DFT results

bare β-Ga2O3(010), reaction Ga* + 3 HCl(g) + 2 PEt3(g) → Ga vacancy holding 3 H + GaCl3(PEt3)2(g) at a top Ga atom (originally bonded to 3 O), 1.37 nm² cell by HSE06-D3(BJ)//r²SCAN+rVV10 (remark: not checked against measurements; the surface is metastable, as it has a lower form) → net reaction energy per atom removed -6.46 eV
(111) CaF2 surface, reaction Ca* + 2 F* + 2 SiI4(g) → Ca vacancy + CaI2(g) + 2 SiFI3(g) at a top Ca atom (originally bonded to 7 F), in-plane supercell area: 1.52 nm2 by RPBE//r²SCAN+rVV10 (remark: r2SCAN+rVV10 missed its lab check on which materials etch) → net reaction energy per atom removed 3.34 eV
bulk PbF2 [Fm-3m], etch reaction PbF2(s) + CO(g) → PbF2(CO)(g) by rev-vdW-DF2//r²SCAN+rVV10 (remark: only r2SCAN+rVV10 has a lab check's verdict) → net reaction energy per atom removed 2.10 eV
chlorine-terminated m-HfO2(-111) with a Cl surface density of 9.2 nm⁻², reaction Hf* + 4 Cl* + 2 NH3(g) → Hf vacancy + HfCl2(NH2)2(g) + 2 HCl(g) at a top Hf atom (originally bonded to 4 O and 3 Cl), in-plane supercell area: 1.31 nm2 by HSE06-D3(BJ)//r²SCAN+rVV10 (remark: r2SCAN+rVV10 missed its lab check on which materials etch; includes the strain of a crowded layer; may include a rearrangement of the surface) → net reaction energy per atom removed 3.78 eV